{"formula": "Sn₂S₃Se", "sg": "Imm2, #44", "case": "+2.4% strain applied along the [100] axis", "xc": "r²SCAN", "longest Sn–X distance (X = first-shell neighbor) [Å]": 2.708, "mean transverse normal strain [%]": -0.538}
{"formula": "ZnSiN2", "sg": "P-6m2", "case": "on the lattice of ZnGeN2", "xc": "r²SCAN", "N(E) within ~0.2 eV of EF [states/eV per atom]": 0.398}
{"formula": "Li₈NbO₆ (lithium niobium oxide)", "sg": "R3̄, #148", "xc": "PET-OMat-S (machine-learned potential)", "bulk elastic modulus [GPa]": 99}
{"formula": "GaAl₃O₆ (gallium aluminum oxide)", "sg": "Cm, #8", "xc": "GGA-PBE", "average electron effective mass [mₑ]": 0.35}